First-principles data

compound  space group  experimental value  functional  result
Tl₃InAs₂  P-1, no. 2  -  r2SCAN+rVV10  shear modulus 11 GPa; Young's modulus 30 GPa
CsCuCl₃  P-3, no. 147  CsCuCl3 (hexagonal, P6122): optical gap 2.2 eV (film, 298 K, direct, UV-Vis Tauc plot)  r2SCAN+rVV10  computed least direct gap 1.29 eV
V₄NiZnB₄  Pmm2, no. 25  -  r2SCAN meta-GGA  volume 9.6 Å³/atom
MnNbI5  Ama2  -  r2SCAN+U  volume 45.3 Å³/atom